DFT results

compound; space group; case; theory; result
MgCdZn2Te4; P3m1; bismuth replacing tellurium (next to 4 Zn), 1 of 16 replaced; r²SCAN; substitution energy 2.1 eV
Mg2LaZn3; P6/mmm; cadmium replacing magnesium, 1 of 12 replaced; PBEsol; substitution energy -0.2 eV
CsTlTe (11-20); P3m1; film 7.5 angstroms in thickness; HISS+SOC; ionization potential (IP) 3.7 eV
Ag2SiSe3 (100); Cmc21; film 12.0 angstroms in thickness; HSE06; electron affinity (EA) 3.9 eV
LaCoPdP2 (110); P4/nmm; film 8.2 angstroms in thickness; LDA; mean density of states in a window of roughly ±0.2 eV centred on EF 0.674 states/eV per atom
Ba2Pd3AuSn4; P-4m2; neutral interstitial boron atom, 30-atom supercell, referenced to the pure elements; PBEsol; formation energy 2.3 eV
FeCo3Ni2 (11-20); P3m1; film 4.9 angstroms in thickness; r²SCAN; surface energy per unit area 2.5 J m-2
HfZrVS6; Cm; two-dimensional crystal, 1L; HSE06+D3(BJ); calculated band gap 1.0 eV